Calculated properties

r2SCAN with HSE06 band edges predicts that a europium-on-zinc substitution (EuZn) in smithsonite (ZnCO3) has a unpaired electrons (charge +1) of 6 and a unpaired electrons (charge 0) of 7.